* MgZr2Ru5Si2 in P4/mbm: DFT (r2SCAN) ⟨ε2^inter⟩ (800–2500 nm) 24
* HfTa2Ir9 in P4/mmm: DFT (r2SCAN) ⟨ε2^inter⟩ (800–2500 nm) 27
* ScPd3Zn2 in Cmmm: DFT (r2SCAN) ⟨ε2^inter⟩ (800–2500 nm) 32
* Ag3Zn in C2/m: DFT (r2SCAN) ⟨ε2^inter⟩ (800–2500 nm) 23
* WPt in Pmma: DFT (r2SCAN) ⟨ε2^inter⟩ (800–2500 nm) 34
* La2CuSi3 in Fmmm: DFT (r2SCAN) ⟨ε2^inter⟩ (800–2500 nm) 22
* Ru4AuAl5 in P4/mmm: DFT (r2SCAN) ⟨ε2^inter⟩ (800–2500 nm) 17
* TiCu4Al in Cmmm: DFT (r2SCAN) ⟨ε2^inter⟩ (800–2500 nm) 24
* Nb3Se4 in P6_3/m: DFT (r2SCAN) ⟨ε2^inter⟩ (800–2500 nm) 7.8
* Ti4ZnC2S in P-6m2: DFT (r2SCAN) ⟨ε2^inter⟩ (800–2500 nm) 32
* Sc2Rh5SnGe2 in P4/mbm: DFT (r2SCAN) ⟨ε2^inter⟩ (800–2500 nm) 28
* RbLi4Ag3F12 in Im-3: DFT (r2SCAN) ⟨ε2^inter⟩ (800–2500 nm) 0.03
* Sr2ZnSnN in P21/m: r2SCAN+rVV10 ⟨ε2^inter⟩ (800–2500 nm) 6.1
* Mg2Pt9Au in P4/mmm: DFT (r2SCAN) ⟨ε2^inter⟩ (800–2500 nm) 60
* CaLaAgZn in F-43m: DFT (r2SCAN) ⟨ε2^inter⟩ (800–2500 nm) 25
* La2CoN3 in Immm: DFT (r2SCAN) ⟨ε2^inter⟩ (800–2500 nm) 5.8
* Mg2Pd5Ag in Pbam: DFT (r2SCAN) ⟨ε2^inter⟩ (800–2500 nm) 25
* Zr3Si2 in P4/mbm: DFT (r2SCAN) ⟨ε2^inter⟩ (800–2500 nm) 28
* HoCoC2 in Amm2: DFT (r2SCAN) ⟨ε2^inter⟩ (800–2500 nm) 16
* Ag9In2Sn in P4/mmm: DFT (r2SCAN) ⟨ε2^inter⟩ (800–2500 nm) 31
* δ-YH2: DFT (r2SCAN) ⟨ε2^inter⟩ (800–2500 nm) 0.00
* Sr2Zn17 in R-3m: DFT (r2SCAN) ⟨ε2^inter⟩ (800–2500 nm) 58
* Fe4Ir in I4/m: DFT (r2SCAN) ⟨ε2^inter⟩ (800–2500 nm) 42
* HfZrSbP in P-3m1: DFT (r2SCAN) ⟨ε2^inter⟩ (800–2500 nm) 35